Computed values

Calculations on the reaction O-H* + Ru(EtCp)2 → O-Ru(EtCp)* + EtCpH (Ru(EtCp)2 = bis(ethylcyclopentadienyl)ruthenium) at a full inhibitor layer of butanoic acid (bound by nPrCOOH + OH* → C4H7O2* + H2O; 3.4 per nm²), less one molecule per cell, on amorphous SiO2 film surface with an areal OH density of 4.1/nm² (at a gas pressure of 10 Pa, in a 1.45 nm² simulation cell) with transition-state theory on r²SCAN+rVV10 (remark: not checked against measurements; one patch of a glass that a learned potential made; the separated products may be too high; the slab has a lower form; with estimated vibrations) yield a kB T² d ln k_des/dT for the gaseous product at 250 °C of 1.10 eV, a log10 of the pre-exponential of the product desorption step in s⁻¹ at 250 °C of 17.7 and a log10 of the desorption rate constant of the gaseous product in s⁻¹ at 250 °C of 7.1. With transition-state theory on ωB97M-V//r²SCAN+rVV10, we obtain for the reaction N-H* + RuCp2 → N-Ru(C5H5)* + CpH (RuCp2 = bis(cyclopentadienyl)ruthenium) on amorphous Si3N4 with 4.3 NH2 and 4.3 NH per 100 Å² of surface (at a gas pressure of 10 Pa, in a 1.16 nm² simulation cell) (remark: not checked against measurements; its edge-sharing tetrahedra may be unusually reactive; one patch of a glass that a learned potential made; the slab has a lower form) a kB T² d ln k_des/dT for the gaseous product at 250 °C of 0.70 eV and a log10 of the desorption rate constant of the gaseous product in s⁻¹ at 250 °C of 11.6. With transition-state theory on ωB97M-V//r²SCAN+rVV10, we obtain for the reaction OH* + benzotriazole → C6H4N3* + H2O on amorphous HfO2 film surface with an areal OH density of 6.7/nm² (at a gas pressure of 10 Pa, in a 1.19 nm² simulation cell) (remark: not checked against measurements; one patch of a glass that a learned potential made; other bonds change too) a kB T² d ln k_des/dT for the gaseous product at 250 °C of 1.73 eV and a log10 of the desorption rate constant of the gaseous product in s⁻¹ at 250 °C of 0.1.